Calculated properties

Formula, Space group, Case, Theory, Remark, Result
4H-SiC, P63mc, "B on C's site, on the quasi-cubic site of C, net spin 2 μB at charge +1 and 1 μB at charge 0", r2SCAN + one-dimensional multiphonon theory with HSE06 coupling, "the carrier changes its orbital on the way; one charge would lose its carrier to a band; such values missed their lab check badly, and real capture can be far faster", "direct multiphonon hole capture cross-section at room temperature, charge state 0 8.1e-17 cm²"
gallium nitride, -, "N_i center, net spin 2 μB at charge +1 and 1 μB at charge 0", DD-r2SCAN + one-dimensional multiphonon theory with HSE06 coupling, "from an extrapolated curve; depends on where the coupling is taken; such values missed their lab check badly, and real capture can be far faster", "direct multiphonon hole capture cross-section at room temperature, charge state 0 1e-19 cm²"
monoclinic HfO2, P21/c, "Cu on Hf's site, net spin 1 μB at charge 0 and 2 μB at charge -1, in a metastable form at charge 0", HSE06 + one-dimensional multiphonon theory, "the same atoms are lower as another defect; may be a broken-symmetry spin state; the spin is unsure; the host also self-traps holes; from an extrapolated curve; other routes probably dominate; such values missed their lab check badly, and real capture can be far faster", "direct multiphonon hole capture cross-section at room temperature, charge state -1 9.8e-16 cm²; direct multiphonon hole capture cross-section at 150 K, charge state -1 1.8e-15 cm²; direct multiphonon hole capture cross-section at 450 K, charge state -1 6.7e-16 cm²; Cp (300 K, direct multiphonon capture, defect charge q = -1 before capture) 6.5e-09 cm³/s; activation energy of the hole capture cross section near 300 K for charge state -1 -0.02 eV"
α-quartz silica, -, "Au_i center, net spin 1 μB at charge 0 and 0 μB at charge -1, in a metastable form at charge -1", HSE06 + one-dimensional multiphonon theory, "one charge is never the lowest (negative U); such values missed their lab check badly, and real capture can be far faster", "direct multiphonon electron capture cross-section at room temperature, charge state 0 1.2e-17 cm²; direct multiphonon electron capture cross-section at 150 K, charge state 0 4e-18 cm²; direct multiphonon electron capture cross-section at 450 K, charge state 0 4e-17 cm²; electron capture coefficient Cn at room temperature by direct multiphonon capture, initial charge state 0 2e-10 cm³/s; thermal activation energy of σn near 300 K, electron capture at q = 0 0.06 eV"
silicon, -, "Co_Si center, net spin 2 μB at charge -1 and 3 μB at charge -2", r2SCAN + one-dimensional multiphonon theory with HSE06 coupling, "one charge would lose its carrier to a band; such values missed their lab check badly, and real capture can be far faster", "direct multiphonon electron capture cross-section at room temperature, charge state -1 1.1e-18 cm²"
beta-silicon nitride, No. 176, "C_Si-H_i, net spin 1 μB at charge 0 and 0 μB at charge -1, in a metastable form at charge 0", DD-r2SCAN + one-dimensional multiphonon theory with HSE06 coupling, "it has rearranged away from the named sites; one charge is never the lowest (negative U); from an extrapolated curve; other routes probably dominate; near or past the s-wave limit, so it only shows fast capture; such values missed their lab check badly, and real capture can be far faster", "direct multiphonon hole capture cross-section at room temperature, charge state -1 4.6e-17 cm²"
monoclinic zirconia, No. 14, "Rh_Zr center, net spin 1 μB at charge 0 and 0 μB at charge -1", HSE06 + one-dimensional multiphonon theory, "the host also self-traps holes; from an extrapolated curve; other routes probably dominate; such values missed their lab check badly, and real capture can be far faster", "direct multiphonon hole capture cross-section at room temperature, charge state -1 6.4e-18 cm²; direct multiphonon hole capture cross-section at 150 K, charge state -1 6.6e-18 cm²; direct multiphonon hole capture cross-section at 450 K, charge state -1 1.1e-17 cm²; Cp (300 K, direct multiphonon capture, defect charge q = -1 before capture) 4.1e-11 cm³/s; activation energy of the hole capture cross section near 300 K for charge state -1 0.02 eV"
monoclinic IGZO, No. 10, "Os_Ga center, with its cations ordered, net spin 1 μB at charge +2 and 0 μB at charge +1", HSE06 + one-dimensional multiphonon theory, "the spin is unsure; other routes probably dominate; such values missed their lab check badly, and real capture can be far faster", "direct multiphonon electron capture cross-section at room temperature, charge state +2 9.3e-17 cm²; direct multiphonon electron capture cross-section at 150 K, charge state +2 2e-16 cm²; direct multiphonon electron capture cross-section at 450 K, charge state +2 5.7e-17 cm²; electron capture coefficient Cn at room temperature by direct multiphonon capture, initial charge state +2 2.2e-09 cm³/s; thermal activation energy of σn near 300 K, electron capture at q = +2 -0.03 eV"
zircon-type hafnium silicate, -, "V_Si center, net spin 2 μB at charge -2 and 1 μB at charge -3", r2SCAN + one-dimensional multiphonon theory with HSE06 coupling, "one charge is never the lowest (negative U); the spin is unsure; the carrier changes its orbital on the way; from an extrapolated curve; other routes probably dominate; such values missed their lab check badly, and real capture can be far faster", "direct multiphonon hole capture cross-section at room temperature, charge state -3 3.1e-16 cm²"
beta-gallium oxide, -, "Ag_Ga center, on the Ga site with 6 O neighbours at a mean 2.00 Å, net spin 0 μB at charge +2 and 1 μB at charge +1", DD-r2SCAN + one-dimensional multiphonon theory with HSE06 coupling, "a lower electronic state was found; the host also self-traps holes; the repulsion is overstated; depends on where the coupling is taken; such values missed their lab check badly, and real capture can be far faster", "direct multiphonon hole capture cross-section at room temperature, charge state +1 5e-20 cm²"
aluminum nitride, -, "Ni_Al center, net spin 2 μB at charge +1 and 3 μB at charge 0", HISS + one-dimensional multiphonon theory with HSE06 coupling, "near or past the s-wave limit, so it only shows fast capture; depends on where the coupling is taken; such values missed their lab check badly, and real capture can be far faster", "direct multiphonon hole capture cross-section at room temperature, charge state 0 4.8e-14 cm²"